SiSSe (C2/m), As substituting for S, 25% As
functional: HSE06+D3
a: 11.77 Å
b: 5.745 Å
lattice constant c: 5.522 Å
average bond length at the dopant site (2 nearest neighbors): 2.347 Å
volume change per atom: 1.143 %